DFT results

orthorhombic nickel zirconium tin selenide NiZrSnSe3 (No. 63) was studied in r2SCAN+rVV10, where its minimum Ni–Se interatomic distance equals 2.41 Å, its minimum Zr–Se interatomic distance equals 2.66 Å and its minimum Ni–Sn interatomic distance equals 2.73 Å.
tetragonal YPt2ZnGa intermetallic (No. 119) was studied in r²SCAN, where its formation enthalpy equals -0.95 eV per atom.
Within r²SCAN, LaAg3Ga (Cm) is found to have a reflectivity for light of wavelength 450 nm of 45 %, a reflectivity for light of wavelength 550 nm of 57 %, a reflectivity for light of wavelength 633 nm of 64 % and a reflectivity for light of wavelength 650 nm of 64 %.
InGa3Al (C2/m) was studied in r²SCAN, where its unscreened intraband plasma energy equals 6.68 eV, its smallest principal Drude plasma energy ħω_p equals 6.11 eV, its lowest plasmon energy equals 13.12 eV, its plasmonic figure of merit −ε′/ε″ at 633 nm equals 1.2, its solar energy absorption of an opaque layer equals 16 % and its daylight transmission at 10 nm thickness equals 9 %.
monoclinic Ca8NiZn2 intermetallic (No. 12) was studied in r²SCAN, where its formation enthalpy equals -0.05 eV per atom.
Within r2SCAN+rVV10, CsCaAs (P4/nmm) is found to have a formation enthalpy of -1.08 eV per atom.
monoclinic Ca2C2H (No. 15) was studied in r²SCAN, where its occupation n_2p per C atom equals 3.4, its E_F-referenced center of mass of the occupied C 2p partial DOS equals -4.72 eV, its occupation n_1s per H atom equals 1.6 and its E_F-referenced center of mass of the occupied H 1s partial DOS equals -4.38 eV.
Within r²SCAN, V3C2P (P63/mmc) is found to have an occupation n_3d per V atom of 3.9, an E_F-referenced center of mass of the occupied V 3d partial DOS of -3.44 eV, an occupation n_2p per C atom of 3.3, an E_F-referenced center of mass of the occupied C 2p partial DOS of -4.75 eV, an occupation n_3p per P atom of 3.6 and an E_F-referenced center of mass of the occupied P 3p partial DOS of -4.62 eV.
triclinic C8H17ClF2N3O2P (No. 2) was studied in r2SCAN+rVV10, where its CBM effective mass equals 34.00 m_0.
Within r²SCAN, cubic MnCuZnGa intermetallic (No. 216) is found to have an imaginary dielectric function ε_2 (interband only) at 0.5 eV of 28, an imaginary dielectric function ε_2 (interband only) at 0.75 eV of 17, an imaginary dielectric function ε_2 (interband only) at 1 eV of 12, an imaginary dielectric function ε_2 (interband only) at 1.25 eV of 10, an imaginary dielectric function ε_2 (interband only) at 1.5 eV of 11 and an imaginary dielectric function ε_2 (interband only) at 2 eV of 14.
Within r²SCAN, orthorhombic cerium nickel boride Ce2NiB10 (No. 55) is found to have an occupation n_5d per Ce atom of 1.9, an E_F-referenced center of mass of the occupied Ce 5d partial DOS of -4.20 eV, an occupation n_4f per Ce atom of 1.1, an E_F-referenced center of mass of the occupied Ce 4f partial DOS of -0.73 eV, an occupation n_3d per Ni atom of 8.6 and an E_F-referenced center of mass of the occupied Ni 3d partial DOS of -3.02 eV.
Ac2Be2SiO7 (P-421m) was studied in r²SCAN, where its mean Bader charge on beryllium atoms equals 1.76 e, its mean Bader charge on actinium atoms equals 2.32 e, its mean Bader charge on silicon atoms equals 3.30 e and its mean Bader charge on oxygen atoms equals -1.64 e.